First-principles data

According to r2SCAN, the Te-on-As substitutional defect at the interface of Al0.5Ga0.5As on (001)-oriented GaAs (0.78 x 10^14 cm^-2) has an interface segregation energy with respect to a bulk-like site in GaAs of 0.01 eV and an interface segregation energy with respect to a bulk-like site in Al0.5Ga0.5As of -0.04 eV.